Calculated properties

## Y₆MnGe₂S₁₄ [P3]
hybrid DFT (HSE06) results
calculated band-gap energy: 2.70 eV

## rhombohedral NaAsF6 [R-3]
hybrid DFT (HSE06) results
calculated band-gap energy: 8.29 eV